{"compound": "Hf2GeC", "space_group": "P4/mmm", "method": "RPA@r²SCAN", "remark": "doubtful: the cell and its end members may not have kept one structure", "ΔH_mix relative to HfC (Fm-3m) and HfGe (Fm-3m) [meV/atom]": 455.7}